Calculated properties

Fm-3m Ca(100) on Fd-3m HfMo2(111), fit 4; r2SCAN+rVV10; ideal work of separation: 2.27 J/m^2; minimum interfacial distance: 2.91 Å; contact potential difference Φ(Ca) − Φ(HfMo₂): -1.95 eV
R-3m PtCoO2(0001) on Fd-3m Bi2Ru2O7(111); r2SCAN+rVV10; ideal work of separation: 3.89 J/m^2; minimum interfacial distance: 1.98 Å
rhombohedral alumina(01-12)/rhombohedral strontium cyanamide (11-20) junction; r2SCAN+rVV10; ideal work of separation: 1.21 J/m^2; minimum interfacial distance: 1.93 Å; interface dipole: 1.91 eV
cubic magnesium aluminate (111)/cubic zinc gallate (111) junction, lattice match 3; r2SCAN+rVV10; ideal work of separation: 5.03 J/m^2; minimum interfacial distance: 1.93 Å; interface dipole: -1.01 eV
Fm-3m KCl(100) on F-43m TbNiSb(100); r2SCAN+rVV10; ideal work of separation: 0.715 J/m^2; minimum interfacial distance: 2.70 Å; interface dipole: -2.36 eV
Fm-3m TiN(100) on Fd-3m LaMg2(100), fit 2; r2SCAN+rVV10; ideal work of separation: 1.79 J/m^2; minimum interfacial distance: 2.08 Å; contact potential difference Φ(TiN) − Φ(LaMg₂): -0.634 eV
cubic titanium carbide (100)/fcc copper(110) junction, lattice match 4; r2SCAN+rVV10; ideal work of separation: 2.31 J/m^2; minimum interfacial distance: 2.01 Å; contact potential difference Φ(TiC) − Φ(Cu): -0.0267 eV
tetragonal zinc germanium phosphide (100)/orthorhombic tantalum(V) nitride (110) junction; r2SCAN+rVV10; ideal work of separation: 1.06 J/m^2; minimum interfacial distance: 1.85 Å; interface dipole: 0.209 eV
vanadium(110)/polar orthorhombic hafnia-structured hafnium oxide (100) stack; r2SCAN+rVV10 (remark: this method failed a lab check: a work of adhesion's change between two substrates); ideal work of separation: 2.77 J/m^2; work of adhesion (lesser of the work of separation and twice the metal surface energy): 2.77 J/m^2; contact angle: 93.1 °
cubic scandium fluoride (110)/cubic gallium arsenide (110) junction; r2SCAN+rVV10; ideal work of separation: 0.897 J/m^2; minimum interfacial distance: 1.98 Å; interface dipole: 1.29 eV
tantalum(110)/polar orthorhombic hafnia-structured zirconia(100) stack; r2SCAN+rVV10 (remark: this method failed a lab check: a work of adhesion's change between two substrates); ideal work of separation: 2.67 J/m^2; work of adhesion (lesser of the work of separation and twice the metal surface energy): 2.67 J/m^2; contact angle: 93.8 °
scheelite-type CaZnF₄(112)/hexagonal indium(III) selenide (10-10) junction; r2SCAN+rVV10; ideal work of separation: 0.567 J/m^2; minimum interfacial distance: 2.13 Å; interface dipole: -0.541 eV
face-centered cubic silver(111)/hexagonal tungsten diboride (0001) junction, lattice match 2; r2SCAN+rVV10; ideal work of separation: 3.56 J/m^2; minimum interfacial distance: 2.89 Å; contact potential difference Φ(Ag) − Φ(WB₂): -0.563 eV
cubic TaIr₃(100)/rock-salt magnesium oxide (100) junction; r2SCAN+rVV10 (remark: this method failed a lab check: work of separation); ideal work of separation: 1.17 J/m^2
PbFCl-type barium hydride chloride (101)/PbFCl-type barium hydride bromide (101) junction, lattice match 4; r2SCAN+rVV10; ideal work of separation: 0.989 J/m^2; minimum interfacial distance: 2.64 Å; interface dipole: -0.339 eV
hexagonal lead iodide (0001) [4H polytype]/rhombohedral RbLuS₂(10-14) junction, lattice match 2; r2SCAN+rVV10; ideal work of separation: 0.230 J/m^2; minimum interfacial distance: 3.55 Å; interface dipole: 0.0559 eV
copper(111)/Sn-terminated zirconium tin carbide (0001) stack; r2SCAN+rVV10; ideal work of separation: 2.62 J/m^2; work of adhesion (lesser of the work of separation and twice the metal surface energy): 2.62 J/m^2; contact angle: 65.5 °; film–substrate separation: 2.29 Å
C2/c BiO2(100) on Cmcm InVO4(011); r2SCAN+rVV10; ideal work of separation: 0.342 J/m^2; minimum interfacial distance: 2.57 Å; interface dipole: -0.530 eV
rutile ruthenium dioxide (110)/tetragonal tungsten disilicide (001) junction; r2SCAN+rVV10; ideal work of separation: 3.89 J/m^2; minimum interfacial distance: 1.73 Å; contact potential difference Φ(RuO₂) − Φ(WSi₂): 0.919 eV
cubic Co₂MnSi(110)/orthorhombic calcium zirconate (001) junction, lattice match 2; r2SCAN+rVV10 (remark: this method failed a lab check: work of separation); ideal work of separation: 1.54 J/m^2
P63/mmc AuSn(10-10) on Pnma SrZrO3(010); r2SCAN+rVV10 (remark: this method failed a lab check: work of separation); ideal work of separation: 0.785 J/m^2
cubic strontium oxide (100)/tetragonal barium peroxide (001) junction, lattice match 2; r2SCAN+rVV10; ideal work of separation: 0.444 J/m^2; minimum interfacial distance: 2.56 Å; interface dipole: -0.0956 eV
P42/nmc ZrO2(100) on P63mc GaN(11-20); r2SCAN+rVV10; ideal work of separation: 1.46 J/m^2; minimum interfacial distance: 1.90 Å; interface dipole: -1.67 eV
orthorhombic strontium pyroniobate (010)/tetragonal bismuth oxyselenide (103) junction; r2SCAN+rVV10; ideal work of separation: 0.612 J/m^2; minimum interfacial distance: 2.32 Å; interface dipole: -0.0209 eV